[r2SCAN] tetragonal PbGeSi4N8 [#82], +4.5% [100]/[001] shear strain (remark: doubtful): mh* (harmonic average over directions) = 1.410 m_e
[r2SCAN] RbYBiH [R3m], on the lattice of RbInBiH (remark: doubtful): mh* (harmonic average over directions) = 1.626 m_e
[rVV10] triclinic C8H10N14O4 [#2], under biaxial strain of +2% in the (001) plane: mh* (harmonic average over directions) = 2.414 m_e, E_strain = 0.721 meV per atom, average in-plane stress (tensile positive) = 0.524 GPa
[PBEsol] monoclinic dibismuth tetroxide (BiO2) [#15], under biaxial strain of +1% in the (001) plane: mh* (harmonic average over directions) = 1.779 m_e, E_strain = 1.235 meV per atom, average in-plane stress (tensile positive) = 1.595 GPa
[vdW-DF-cx] orthorhombic Hf3Pb2CaO9 [#65], under 3 GPa (remark: doubtful): mh* (harmonic average over directions) = 1.605 m_e
[PBEsol] monoclinic InKAs [#12]: mh* (harmonic average over directions) = 0.717 m_e, modulus of rigidity (Hill average) = 10.85 GPa, Young's modulus (Voigt–Reuss–Hill average) = 28.63 GPa, νH = 0.319, isotropic aggregate VP = 3.136 km/s
[PBEsol] monoclinic AgCNS (remark: doubtful: it relaxed to a cell whose proportions differ from the given one's by over 8%): mh* (harmonic average over directions) = 1.055 m_e
[r2SCAN] orthorhombic barium metatitanate (BaTiO3) [#38], +1.5% [010]/[100] shear strain (remark: doubtful): mh* (harmonic average over directions) = 1.472 m_e
[r2SCAN] trigonal Sc2LiNaS4 [#156], ε_biax = -4.5% in the (0001) plane, all other strains zero: mh* (harmonic average over directions) = 0.491 m_e, E_strain = 44.31 meV per atom, average in-plane stress (tensile positive) = -8.910 GPa
[SCAN+rVV10] half-Heusler PbNiTi: mh* (harmonic average over directions) = 0.704 m_e
[rVV10] monoclinic C4S6 [#14]: mh* (harmonic average over directions) = 1.798 m_e
[r2SCAN] hexagonal YTeF [#194]: mh* (harmonic average over directions) = 0.317 m_e
[HLE16] orthorhombic C2N2Te [#64]: mh* (harmonic average over directions) = 1.813 m_e
[PBEsol] monoclinic Ti2ZrHfO8 [#8], under biaxial strain of -1.6% in the (001) plane: mh* (harmonic average over directions) = 1.759 m_e, E_strain = 4.867 meV per atom, average in-plane stress (tensile positive) = -2.954 GPa
[r2SCAN] monoclinic Cu2SiSe3 [#14]: mh* (harmonic average over directions) = 1.128 m_e
[r²SCAN+D3(BJ)] monoclinic C2H4N2S2 [#14] (remark: doubtful): mh* (harmonic average over directions) = 1.734 m_e
[GLLB-SC] hexagonal SnZnSSe [#186]: mh* (harmonic average over directions) = 0.641 m_e
[N12] Lu2ScAlO6 [C2/m], -1.5% uniaxial strain along [010]: mh* (harmonic average over directions) = 1.185 m_e
[PBEsol+D3] rhombohedral CdH12TeO9 [#146] (remark: doubtful): mh* (harmonic average over directions) = 4.717 m_e
[TPSS] cubic Hg3BeS4 [#215]: mh* (harmonic average over directions) = 0.904 m_e
[r2SCAN] trigonal AgLaSeSO8 [#156] (remark: doubtful): mh* (harmonic average over directions) = 4.968 m_e
[PBEsol] monoclinic Al7GaP2As6 [#6], ε_biax = +2% in the (100) plane, all other strains zero: mh* (harmonic average over directions) = 0.236 m_e, E_strain = 9.301 meV per atom, average in-plane stress (tensile positive) = 3.258 GPa
[EV93] rhombohedral Hg2Zn2SSe3 [#160]: mh* (harmonic average over directions) = 0.174 m_e
[r2SCAN] triclinic SnAl2ZnN4 [#1] (remark: doubtful): mh* (harmonic average over directions) = 1.072 m_e